Within r²SCAN+rVV10, monoclinic (P21/c) ZrO2 with Gd on 12.5% of the cation sites and compensating vacancies on 3.12% of the O sites (clamped to the polar phase's (001) plane at +2% biaxial strain, in its own lowest orientation, one quasi-random Zr28Gd4O62 cell) is found to have a mean Bader charge of Gd of 2.20 e, a mean Bader charge of Zr of 2.67 e and a mean Bader charge of O of -1.35 e.